DFT results

PtLa2CaO6 (No. 14) by r2SCAN+rVV10 → E_form -2.83 eV per atom